* Ru(EtCp)2 adsorbed on bare TiN(111), ending in Ti, molecular adsorbate, areal density 0.68 nm⁻²: r2SCAN+rVV10 (remark: the program warned about an electronic state; partly dissociated, with a bond stretched by over 18%; may include a change of the slab's magnetic state; the slab's magnetism is unchecked; the slab's magnetism is probably much exaggerated; at best metastable, as a reacted form is lower in r2SCAN+rVV10) net QTAIM charge of the adsorbate -4.34 e, change in work function on adsorption (ΔΦ) -1.20 eV, adsorbate spin magnetic moment from Hirshfeld partitioning (absolute value) 0.12 Bohr magnetons
* 4H-silicon carbide (No. 186), Pd(Si), 4H polytype, charge +1, spin 1/2, on the hexagonal site of Si, about C3v symmetry, nucleus: Si with 4 C at 1.86 to 1.88 Å, 1.86 Å from the atom with the most spin, mean of 3 alike: DFT-HSE06 (remark: the isotropic part lacks core polarization) isotropic part of the ²⁹Si hyperfine tensor 18.5 MHz, ²⁹Si anisotropic HFCC A_aniso (A∥ = A_iso + 2A_aniso) -0.17 MHz
* clean (110) surface of InP, reaction AsH3(g) → AsH2* + H* (dissociative adsorption; AsH2 goes to the In atom and H to the P atom) at two top atoms that face each other across a trough (bare In and bare P), simulation cell of area 1.47 nm²: transition-state theory on rev-vdW-DF2//r2SCAN+rVV10 (remark: r2SCAN+rVV10 missed its lab check on barriers) log10 of the gas-surface reaction rate per available site (s⁻¹) at a reactant partial pressure of 1 Torr and 400 °C 4.6, log10 of the gas-surface reaction rate per available site (s⁻¹) at a reactant partial pressure of 1 Torr and 550 °C 4.3, log10 of the gas-surface reaction rate per available site (s⁻¹) at a reactant partial pressure of 1 Torr and 700 °C 4.1, base-10 log of the elementary-step rate constant, in s⁻¹, from the adsorbed initial state at 400 °C 10.7, base-10 log of the elementary-step rate constant, in s⁻¹, from the adsorbed initial state at 550 °C 11.0, base-10 log of the elementary-step rate constant, in s⁻¹, from the adsorbed initial state at 700 °C 11.2
* acidic hydrolysis of Si(OH)3-OH at the Si-O bond by H3O⁺ in aqueous solution, 2 extra explicit H2O, [etchant] = 1 M, associative pathway: DLPNO-CCSD(T)/CBS//B3LYP-D4 plus ωB97M-V/SMD solvation (remark: this method missed its lab check; probably too high, as the hydronium must stay beside the bond) complexation free energy at 25 °C (reactant complex minus separated reactants) 29.7 kJ/mol, first transition-state free energy referenced to the reactants at infinite separation (silicon–oxygen bond formation, 25 °C) 56.4 kJ/mol, relative Gibbs energy of the intermediate adduct (25 °C, separated reactants taken as zero) 52.2 kJ/mol, ΔG_TS2 (Si-O breaking + H transfer, T = 25 °C, relative to the free reactants) 60.8 kJ/mol, Gibbs energy ΔG of the post-reactive complex relative to the reactants at infinite separation (25 °C) 29.7 kJ/mol
* monoclinic hafnium oxide, W(Hf)–V(O) complex, charge -2, spin 1, on the O site with 3 Hf at a mean 2.08 Å, about C1 symmetry, nucleus: Hf with 6 O at 2.07 to 2.40 Å and 1 W at 2.77 Å, 2.77 Å from the atom with the most spin: r2SCAN on HSE06 geometries (remark: the ground state is unsure) spin-up minus spin-down electron count in the atom's Voronoi cell 0.113 electrons
* θ-Al2O3 (C2/m), N on O's site next to interstitial H, charge 0, at a 3-fold site of O, Cs symmetry, local vibrational mode: the highest of 2, mainly a stretch of N-H: HSE06 at r2SCAN's lattice ν_harm 3586 cm^-1
* SiI3/MoSi2(110) (tetragonal phase, Mo/Si-terminated): rev-vdW-DF2 (remark: this method missed its lab check) formation energy w.r.t. HI(g) + SiH4(g) + H2(g) -4.96 eV
* As vacancy with added NH near the interface of Al2O3 on As-terminated In0.5Ga0.5As(001), 1.1 Å deep in In0.5Ga0.5As, interface 1, top As-terminated In0.5Ga0.5As(001)/Al2O3 interface: DFT-r2SCAN (remark: one site in one model; one charge is only metastable; includes a wider rearrangement of the stack; the same calculation in HSE06 missed its lab check) ε(+1/0) − E_VBM, In0.5Ga0.5As 1.12 eV, ε(+1/-1) − E_VBM, In0.5Ga0.5As 0.73 eV, ε(0/-1) − E_VBM, In0.5Ga0.5As 0.35 eV
* a-InGaO (In:Ga = 1:5), Ga atom (bonded to 4 O and 1 H; to 5 O without the defect; 1.90 Å from the defect) at an O vacancy holding two H (charge 0; as two H on metals; the missing O was bonded to 3 Ga; nearest metals Ga at 2.0 Å, Ga at 2.1 Å, Ga at 2.5 Å, Ga at 3.4 Å and In at 3.5 Å): DFT-r2SCAN (remark: such values missed their lab check; a learned potential made the glass) nuclear quadrupole coupling constant C_Q of ⁷¹Ga -26.0 MHz, quadrupolar asymmetry 0.82
* β-gallium oxide, Te(O), charge +1, spin 1/2, on the O site with 3 Ga at a mean 1.91 Å, about Cs symmetry, nucleus: Te with 4 Ga at 2.51 to 3.11 Å and 2 O at 2.74 Å, part of the defect and with the most spin: r2SCAN on HSE06 geometries (remark: this charge is never the stable one; the isotropic part lacks core polarization; in a test radical the isotropic part was over 25% off the all-electron value) isotropic ¹²⁵Te hyperfine coupling a -319 MHz, anisotropic ¹²⁵Te hyperfine constant b (A∥ = a + 2b) -786 MHz
* (101) face of α-cristobalite SiO2 carrying 4.9 Si-CH3 per nm², etch step (*O)3Si(CH3) + HF(g) + HF(g) → (*O)2SiF(CH3) + *OH + HF(g) (HF breaking the Si-O back bond, with a second HF as the proton's relay), in-plane cell area of 1.63 nm²: HSE06-D3(BJ)//r2SCAN+rVV10 (remark: not checked against measurements) total binding energy of the two coadsorbed reactants relative to the free molecules and surface (negative if bound) -0.86 eV, ΔE (separated reactants → separated products) 0.62 eV, rxn energy (sep. reactants → sep. products, best site found) -0.35 eV, energy change on forming the adsorbed products from the separated reactants 0.45 eV
* wurtzite gallium nitride, S(N)–Zn(Ga) complex, net charge 0 e: DFT-r2SCAN net Bader charge of one nitrogen atom located 2.4 Å from the centre of the defect -1.60 e, mean Bader charge on 2 N atoms at 2.5 Å from the defect centre -1.60 e, mean Bader charge on 3 Ga atoms at 2.8 Å from the defect centre 1.55 e, mean Bader charge on 4 Ga atoms at 3.3 Å from the defect centre 1.62 e, mean Bader charge on 2 Ga atoms at 3.7 Å from the defect centre 1.62 e, mean Bader charge on 2 Ga atoms at 3.9 Å from the defect centre 1.61 e